Simulation summary

Calculations on MgTiAu2 in No. 225 with DFT-r2SCAN yield a V/N of 17.1 Å^3/atom.
Calculations on Ba3Nb4O12 in No. 123 with DFT-r2SCAN yield a V/N of 14.0 Å^3/atom.
With DFT-HSE06, we obtain for Rb2ZrF6 in P-3m1 a calculated bandgap energy of 9.22 eV.
With DFT-r2SCAN, we obtain for Lu6Co2Sn in Immm a ΔE_f of -0.31 eV/atom.
Calculations on Th6InAl in No. 225 with DFT-r2SCAN yield a ΔE_f of -0.17 eV/atom.
Calculations on MnGa2Se4 in No. 82 with DFT-PBE yield a volumetric mass density of 4.70 g cm⁻³, an energy above the convex hull of competing phases of -10 meV per atom and an atomisation energy per atom of 3.36 eV/atom.
Calculations on Nb3Zn in No. 223 with DFT-r2SCAN yield a bulk modulus B of 168 GPa.
With r2SCAN+U, we obtain for CrHfF6 in No. 2 a volumetric mass density of 4.56 g cm⁻³ and an energy above the convex hull of competing phases of 32 meV per atom.
With r2SCAN+rVV10, we obtain for HfTa3Se2 in No. 99 a ΔE_f of -0.71 eV/atom.
With DFT-HSE06, we obtain for Sr3PtI4 in P63/m a calculated bandgap energy of 0.29 eV.
Calculations on C2H6OSe in No. 2 with r2SCAN+D4 yield a ΔE_f of -0.20 eV/atom.
Calculations on K2Fe2O5 in No. 12 with r2SCAN+U yield a total magnetic moment per atom of 0.00 μB per atom.
With r2SCAN+rVV10, we obtain for Cs2LiBi in No. 63 a calculated bandgap energy of 0.98 eV.
With DFT-PBE, we obtain for Gd6Mg2Zn in No. 139 a total magnetic moment per atom of 5.05 μB per atom.
With PBE+U, we obtain for AgNiF3 in No. 221 a largest local moment of 1.75 Bohr magnetons, a saturation magnetization of 0.00 T and an E(lowest non-FM order) − E(FM) of -54 meV per magnetic atom.
With a learned potential, which relaxed it where DFT didn't, we obtain for LaBiS3 in No. 11 a volume of the structure optimised with an ML potential alone of 25.66 Å^3/atom, a formation energy (MLIP relaxation, no DFT) of -1.370 eV/atom and a ML-predicted energy above hull at the ML-relaxed geometry of 47 meV per atom.
With DFT-r2SCAN, we obtain for Na2BaTi2Si4O14 in No. 46 a ΔE_f of -3.05 eV/atom.
With r2SCAN+U, we obtain for Ac2ZnNiO5 in No. 46 a total magnetic moment per atom of 0.00 μB per atom.
Calculations on Y3Mg3AlSi2 in No. 189 with DFT-r2SCAN yield a total magnetic moment per atom of 0.00 μB per atom.
With DFT-r2SCAN, we obtain for Fe4Co11Cu in No. 215 a volumetric mass density of 8.64 g cm⁻³, an energy above the convex hull of competing phases of 67 meV per atom, an atomisation energy per atom of 4.70 eV/atom and a Fermi-level density of states of 0.82 per eV per atom.
With r2SCAN+rVV10, we obtain for K2GaF5 in P4/mmm a volumetric mass density of 3.08 g cm⁻³, an energy above the convex hull of competing phases of 37 meV per atom and an atomisation energy per atom of 4.21 eV/atom.
With DFT-r2SCAN, we obtain for YNi2In in No. 51 a bulk modulus B of 99 GPa.
With r2SCAN+rVV10, we obtain for Rb3Mo2I9 in No. 160 a V/N of 40.0 Å^3/atom.
With DFT-r2SCAN, we obtain for NbZn3Ga3 in No. 166 a ΔE_f of -0.20 eV/atom.
Calculations on K2CaSnO4 in No. 12 with G₀W₀@r2SCAN yield a calculated difference between the direct and fundamental G0W0 band gaps without excitonic effects of 0.00 eV.
As measured, LuTaO4 (phase not stated) has a density of 9.75 g/cm³. With DFT-PBE, we obtain for LuTaO4 in P21 a volumetric mass density of 9.77 g cm⁻³, an energy above the convex hull of competing phases of 64 meV per atom and an atomisation energy per atom of 7.28 eV/atom.
With DFT-r2SCAN, we obtain for MnPdP in No. 189 a bulk modulus B of 128 GPa.
Calculations on Y(CO3)(OH)·H2O in No. 36 with r2SCAN+rVV10 yield a volumetric mass density of 3.41 g cm⁻³, an energy above the convex hull of competing phases of 43 meV per atom and an atomisation energy per atom of 5.28 eV/atom.
Calculations on NiInGaS4 in No. 156 with DFT-r2SCAN yield a volumetric mass density of 4.10 g cm⁻³, an energy above the convex hull of competing phases of 35 meV per atom and an atomisation energy per atom of 3.78 eV/atom.
With r2SCAN+rVV10, we obtain for RbMo2Br4Cl3 in No. 5 a total magnetic moment per atom of 0.60 μB per atom.
With DFT-r2SCAN, we obtain for Fe3Pt in No. 127 a volumetric mass density of 11.47 g cm⁻³, an energy above the convex hull of competing phases of 39 meV per atom, an atomisation energy per atom of 5.09 eV/atom and a Fermi-level density of states of 0.57 per eV per atom.
With DFT-HSE06, we obtain for (ClOF3)2(Cl2) in No. 2 a calculated bandgap energy of 3.37 eV.